Li1 Mg1 Mn3 Na1 O8 (R3m) by GGA-PBE => mean electron mass 1.45 m_e
Pd1 Pt3 Sn4 Ti4 (P-43m) by AM05 => mean electron mass 1.39 m_e
Al1 As6 Ga5 (Cm) by r²SCAN => mean electron mass 0.05 m_e
Ga1 In1 Se1 Te1 (P3m1), two-dimensional crystal, 2-layer by PBE+D3(BJ) => mean electron mass 0.12 m_e
Ge2 S5 Sb1 Sc1 (P3m1), two-dimensional crystal, 1L nanosheet by DFT-LDA => mean electron mass 1.23 m_e
Hf2 S6 Ti1 (C2/m), two-dimensional crystal, 2-layer by r²SCAN+D3(BJ) => mean electron mass 0.59 m_e
Al1 B3 Ga2 N6 (Cm) by mBJ (remark: doubtful) => mean electron mass 0.47 m_e
Al3 B2 In1 N6 (P1) by DFT-LDA (remark: doubtful: the cells may differ in a second way, such as a distortion that only some of them made, so their differences needn't come from the stated change) => mean electron mass 1.02 m_e